LAK on r2SCAN geometries gives an O atom (bonded to 2 In and 2 Zn; 3.80 Å from the defect) at an O vacancy holding two H (charge +2; as one H on metal and a hydroxyl; the missing O was bonded to 3 In and 1 Ga; nearest metals In at 2.1 Å, In at 2.2 Å, Ga at 2.3 Å, In at 2.4 Å and Ga at 3.4 Å) in amorphous InGaZnO4 (remark: such values missed their lab check; a learned potential made the glass) a C_Q (e²qQ/h) of ¹⁷O of 3.24 MHz.

ωB97M-V without VV10//ωB97X-D3(BJ) predicts that gaseous MoF3Cl2 (name: dichlorotrifluoromolybdenum) (remark: not checked against measurements) has an electronic contribution to the mean static polarizability of 10.9 Å^3.

LDA predicts that perovskite CaTiO3 with 3 La for Ca and 3 Al for Ti in 8 formula units (one quasi-random cell, stress-free, space group P1, pseudocubic axes a ≤ b ≤ c) (remark: the same calculation in PBEsol on the r2SCAN+rVV10 structure missed its lab check) has an ion-clamped dielectric constant in the a direction of 5.49, a clamped-ion permittivity along the b axis of 5.55 and an ε∞ along c of 5.37.

r2SCAN-D4/SMD//B3LYP-D4 gives OH⁻ attack on Si(OH)₂F-H in water leading to Si–H cleavage (3 further explicit waters, etchant at 1 mol/L, associative path) (remark: this method missed its lab check; in ωB97M-V/SMD it lies below a neighboring minimum, so is no barrier from that side) a TS3 free energy referenced to the free reactants (H transfer, 25 °C) of -19.9 kJ/mol.

B2GP-PLYP-D3(BJ)//ωB97X-D3(BJ) predicts that gaseous RuOF4 (name: tetrafluorooxoruthenium) has a ΔE_elec(triplet − singlet) of 0.89 eV.

DD-RSH-CAM gives B on Sc's site in cubic Sc2O3 (Ia-3) (on the 24d site with 6 O neighbours at a mean 2.12 Å) (remark: the host's gap may be too wide) a (0/2-) defect level above the top of the valence band of 6.04 eV and a (0/2-) defect level below the bottom of the conduction band of 1.24 eV.

LAK on r2SCAN geometries predicts that β-Ga2O3 (C2/m) with B on 8.33% of the Ga sites (3.2×10²¹ cm⁻³) (periodic array of neutral dopants, site beside 4 O, at the undoped r2SCAN lattice, no spin-orbit coupling) (remark: not checked against measurements) has a conduction band velocity renormalization v/v_undoped at the nominal Fermi level for one electron per dopant (corrected for Brillouin-zone folding) of 0.97, a Bloch spectral weight of the unfolded CB where EF would lie if each dopant donated one electron of 88 %, a B-derived fraction of the conduction band (CB) at the nominal Fermi level for one electron per impurity of 1.0 % and a fraction of the conduction band on the replaced host atom prior to doping, at the filling level for one electron per dopant of 3.8 %.

ωB97X-D3(BJ) gives gaseous NtBu (name: tert-butylnitrene) a bond length r(C-H) of 1.101 Å, a d(C–C) of 1.541 Å and a bond length r(C-N) of 1.432 Å.

transition-state theory on ωB97M-V//r2SCAN+rVV10 gives the reaction aniline → NHPh* + H* (by N-H scission) on a-HfO₂ (F coverage: 6.7 nm⁻²) (1.19 nm² cell, gas at 10 Pa) (remark: r2SCAN+rVV10 missed its lab check on sticking probabilities; includes a rearrangement of the surface; one patch of a glass that a learned potential made; the slab has a lower form; with estimated vibrations) an Arrhenius activation energy of the reaction from the adsorbed state at 250 °C of 1.30 eV, a common logarithm of the forward reaction rate coefficient (per second, from the adsorbed state) at 250 °C of 0.0 and a log10 of the gross forward rate per site in s⁻¹ at 250 °C, not corrected for the reverse reaction of -0.1.

r2SCAN+rVV10//rev-vdW-DF2 gives the reaction Rh(Cp)* + H* → Rh* + CpH* on Rh(111) (remark: this method puts whole depositions too far uphill; the slab's lower magnetic state isn't used) a reaction energy E_rxn, non-interacting separate adsorbates of 0.74 eV.

PBEsol ΔSCF on r2SCAN geometries gives interstitial H next to interstitial O in β-Si3N4 (P63/m) (charge +1, atom: Si with 4 N at 1.69 to 1.89 Å, 2.4 Å from the defect) (remark: such values missed their lab check; the frozen core may make Si's shifts 10 to 20% too large) a Si 2p core-level shift relative to the perfect crystal of 0.98 eV.

r²SCAN predicts that an O atom (bonded to 3 Ga and 1 Zn; 2.49 Å from the defect) at an O vacancy holding one H (charge -1; as H on metal; the missing O was bonded to 3 Ga; nearest metals Ga at 1.6 Å, Ga at 1.8 Å, Ga at 2.1 Å, Ga at 3.4 Å and Ga at 3.4 Å) in gallium zinc oxide (amorphous, 5 Ga per 1 Zn) (remark: such values missed their lab check; a learned potential made the glass; metals trap two of the electrons, and in HSE06 such forms are almost never as stable as charge +1) has a C_Q (e²qQ/h) of ¹⁷O of 3.32 MHz and a η (EFG) of 0.64.